Calculated properties

crystal; space group; method; remark; result
monoclinic ordered Mg0.5Cd0.25Zn0.25Te; Cm; GGA-PBEsol; -; average electron effective mass 0.13 m₀
orthorhombic RuRhNiCu; Cmm2; r²SCAN; -; formation enthalpy 0.30 eV per atom
rhombohedral ordered InTe0.5Se0.25S0.25; R3m; rVV10; -; "Hill-averaged shear modulus GH 13.27 GPa; Young's modulus E in the Hill approximation 34.30 GPa; C11 54.99 GPa; C12 19.31 GPa; C13 17.19 GPa; C33 36.04 GPa"
CdZnSe2; Pna21; MS-B86bl; doubtful: it includes the strain energy of another functional's geometry; formation enthalpy -0.60 eV per atom